Calculated properties

We ran r2SCAN on a neutral Zr-on-Pd antisite defect in cubic AlPdIrZr (F-43m, No. 216) (32-atom supercell) and found that its mean outward shift of the defect site's first shell of neighbours is 0.065 Å and its largest shift of a host atom is 0.077 Å.
We ran r2SCAN on a neutral Zn-on-Ni antisite in ScNi4Zn (F-43m) (24-atom cell) and found that its mean outward shift of the defect site's first shell of neighbours is 0.012 Å and its largest shift of a host atom is 0.051 Å.